First-principles data

At the r2SCAN-L level, SnPb5SeTe3S2 in Pm (remark: doubtful: it includes the strain energy of another functional's geometry) shows a ΔE_mix vs. Pm SnPb5SeTe5 and Pm SnPb5SeS5 of 37.35 meV per atom.